Simulation summary

With r2SCAN+U, we obtain for the copper cadmium titanium oxide Cu3CdTi4O12 (Im-3, no. 204) a heat of formation of -2.34 eV per atom.
Calculations on Y4AuAl3 intermetallic (P4/mmm, no. 123) with DFT (r2SCAN) yield a Fermi-level DOS projected onto Y 4d orbitals (per eV per Y atom) of 0.67, a Fermi-level DOS projected onto Au 5d orbitals (per eV per Au atom) of 0.17 and a Fermi-level DOS projected onto Al 3p orbitals (per eV per Al atom) of 0.26.
Calculations on C7H14O6P2 (C2/c, no. 15) with hybrid DFT (HSE06) yield a theoretical E_g (direct) of 7.50 eV and a theoretical E_gap with SO coupling of 7.49 eV.
Calculations on NiPdCu2 (P4/mmm) with DFT (r2SCAN) yield a resistivity × MFP, worst axis of 13.3 ×10⁻¹⁶ Ω m².